Simulation summary

RPBE predicts that an O vacancy near the interface of HfO2 on Si(001) (6.5 Å into the amorphous HfO2 from interface 1, the upper (001) face of Si against HfO2, total charge 0, reaction: the O vacancy + H2 → 2 H on its cations) (remark: one path at one site in one model; the H2 is bound to the site; not checked against measurements) has an energy of the final state relative to the neutral site alone and H2 in the gas of -0.73 eV.
r²SCAN+rVV10 gives a non-defective Al-O bond near the Al$_{2}$SiO$_{5}$-on-GaN(0001) interface (1.1 Å into the amorphous Al2SiO5 from interface 2, the N face, (000-1), of GaN against Al2SiO5, total charge 0, reaction: Al-O + H2 → Al-H + H-O) (remark: one path at one site in one model; the bonds that change differ from those named; the products have a lower arrangement; not checked against measurements) an energy of the final state relative to the neutral site alone and H2 in the gas of 2.03 eV.
HSE06 predicts that an O vacancy near the interface of orthorhombic HfO2(100) on amorphous Al2O3 (0.7 Å into the amorphous Al2O3 from interface 1, total charge 0, reaction: the O vacancy + H2 → 2 H on its cations) (remark: one path at one site in one model; may include a change elsewhere in the stack; not checked against measurements) has an energy of the final state relative to the neutral site alone and H2 in the gas of -1.12 eV.